First-principles data

According to G0W0 from HSE06, FeVO3 (R-3) (start: HSE06) has a band gap by G0W0 from HSE06 of 1.67 eV, a least direct gap within one spin by G0W0 from HSE06 of 1.85 eV, a splitting of the conduction edge between the spins by G0W0 from HSE06 of 1.79 eV and a splitting of the valence edge between the spins by G0W0 from HSE06 of 2.06 eV.